Q: What does HSE06 give for the N–Hf complex (NO–HfY) in cubic Y$_{2}$O$_{3}$ [Ia$\bar{3}$] (charge +1, spin 1/2, on the Y site with 6 O at a mean 2.28 Å, about C1 symmetry, nucleus: Y with 5 O at 2.21 to 2.31 Å and 1 N at 2.50 Å, 2.5 Å from the atom with the most spin) (remark: the isotropic part lacks core polarization)?
A: The isotropic ⁸⁹Y hyperfine coupling a is -17.0 MHz and the axial ⁸⁹Y hyperfine coupling b (A∥ = a + 2b) is -5.69 MHz.